We ran r2SCAN meta-GGA on CNAS (Ca₃Al₃NbSi₂O₁₄) and found that its BTE-calculated LTC along the a axis at 300 K using r2SCAN is 1.69 W/(m·K), its b-axis lattice thermal conductivity at 300 K from the Boltzmann transport equation with r2SCAN is 1.69 W/(m·K), its lattice thermal conductivity along [001] at 300 K obtained by solving the BTE with r2SCAN force constants is 2.10 W/(m·K), its Λ at κ_cum/κL = 0.5 (r2SCAN phonon BTE, 300 K) is 1.6 nm, its isotopically pure average lattice thermal conductivity at 300 K (r2SCAN, BTE) is 1.85 W/(m·K) and its four-phonon (4ph) share of scattering among the phonons responsible for heat transport at 300 K from the Peierls–Boltzmann equation in r2SCAN is 19.0 %.